DFT results

Ga₂O₃ (R3̄c), (0001)-oriented surface, corundum-type, slab thickness 17.9 Å, 1×1 cell, relaxed, cut across a 0.60 Å interlayer spacing, Ga termination on both faces, for O at a depth of 0.10 Å from the outermost atom | r2SCAN | out-of-plane displacement Δz from the bulk site (positive outward) 0.02 Å | magnitude of the lateral shift from the unrelaxed bulk position 0.08 Å | Bader charge -1.26 e | shortest oxygen-gallium distance 1.776 Å
TiN (Fm-3m), open step along [11-2] on the Ti-ended (111) surface, unreconstructed, one layer high, from the vicinal (153) surface with terraces 4.5 Å wide, second lowest-energy edge termination in PBEsol at midway chemical potentials, whose least coordinated atom is Ti with 2 neighbours, stoichiometric, for the Ti atom with 3 neighbours within 2.53 Å | PBEsol | outward displacement from the bulk position normal to the vicinal surface -0.13 Å | average bond length change relative to bulk -4.7 % | centre of gravity of the occupied d states referenced to the Fermi energy -2.66 eV
LiF (Fm3̄m), (211)-oriented surface, bulk cleaved between layers separated by 0.81 Å, 15.5 Å slab with Li and F in each outermost layer, after relaxation in the 1×1 cell, F lying 2.03 Å inward of the outermost atom | r2SCAN (remark: the clean faces are a reconstruction, which may need heat to form) | out-of-plane displacement Δz from the bulk site (positive outward) 0.01 Å | magnitude of the lateral shift from the unrelaxed bulk position 0.03 Å | Bader charge -0.91 e | shortest fluorine-lithium distance 1.882 Å
Ti₂N (P4₂/mnm), (101)-oriented surface, anti-rutile-type structure, 15.5 Å slab, relaxed in the 1×1 cell, cut between atomic planes 1.05 Å apart, with Ti outermost on both sides, for the Ti atom 2.40 Å below the outermost atom | r2SCAN (remark: r2SCAN probably overstates the clean faces' magnetism) | out-of-plane displacement Δz from the bulk site (positive outward) -0.02 Å | magnitude of the lateral shift from the unrelaxed bulk position 0.05 Å | Bader charge 1.06 e | shortest titanium-nitrogen distance 2.06 Å | atomic moment μat 0.03 μB
C (P63/mmc), (11-20) surface, graphitic structure, 16.0 Å slab, relaxed in the 1×1 cell, cut between atomic planes 1.23 Å apart, for the outermost C atom | r2SCAN+rVV10 (remark: may depend on the slab's thickness; the clean faces are a reconstruction, which may need heat to form) | out-of-plane displacement Δz from the bulk site (positive outward) -0.36 Å | magnitude of the lateral shift from the unrelaxed bulk position 1.08 Å | Bader charge 0.00 e | nearest-neighbor C-C distance 1.381 Å
AlRu (Pm3̄m), kink in the [11̄1]-oriented step on the (110) surface, non-reconstructed vicinal (6 5 2̄), kinks 8.6 Å apart, terraces 8.0 Å wide, Al-poor kink (ΔN_Al = −0.5 vs. crystal plus terraces), Ru site with CN = 7 (cutoff 3.09 Å) | PBEsol | outward displacement from the bulk position normal to the vicinal surface -0.41 Å | average bond length change relative to bulk -6.1 % | centre of gravity of the occupied d states referenced to the Fermi energy -2.27 eV
BeO (P6₃mc), (101̄0)-oriented surface, wurtzite phase, slab thickness 18.7 Å, relaxation in a 1×1 cell, interlayer spacing at the cut 1.56 Å, mixed Be–O termination on both sides, outermost surface O | r2SCAN | out-of-plane displacement Δz from the bulk site (positive outward) -0.05 Å | magnitude of the lateral shift from the unrelaxed bulk position 0.40 Å | Bader charge -1.71 e | shortest oxygen-beryllium distance 1.487 Å
AlCo (Pm3̄m), (111)-oriented surface, 16.3 Å slab cleaved between layers 0.81 Å apart to expose Al and Co on opposite faces, positions optimized in the 1×1 cell, aluminum lying 2.29 Å below the highest atom of the cobalt face | r2SCAN | out-of-plane displacement Δz from the bulk site (positive outward) -0.01 Å | magnitude of the lateral shift from the unrelaxed bulk position 0.00 Å | Bader charge 2.06 e | shortest aluminum-cobalt distance 2.29 Å